Computed values

r²SCAN gives potassium graphite (KC8) a DOS at the Fermi level of 0.20 per eV per atom.
r²SCAN predicts that Y3RhGa3Sn2 in P-62m has a DOS at the Fermi level of 0.33 per eV per atom.